Within r²SCAN, Li3Er2BiS6 (C2/m) is found to have an electron mass (at 4° from [101]) of 0.51 m_e, an electron mass (along b) of 0.60 m_e and an electron mass (at 2° from [10−1]) of 0.82 m_e.
BaGaGe (P63/mmc) was studied in r²SCAN, where its elastic constant (C11) equals 99.6 GPa, its elastic constant (C12) equals 18.9 GPa, its elastic constant (C13) equals 24.6 GPa, its elastic constant (C33) equals 77.7 GPa and its elastic constant (C44) equals 38.9 GPa.
Within r2SCAN shifted to the HSE06 gap, LaO$_6$RuSrZn (Pc, No. 7) is found to have a refractive index at long wavelengths of 2.34, an electronic permittivity of 5.50, a refractive index at 589 nm of 2.50, a birefringence at long wavelengths of 0.021, a birefringence at 589 nm of 0.039 and a Abbe number of 8.7.
Within r²SCAN, Bi$_2$HfMgO$_6$ (P2$_1$/c, No. 14) is found to have a formation energy of -2.33 eV per atom.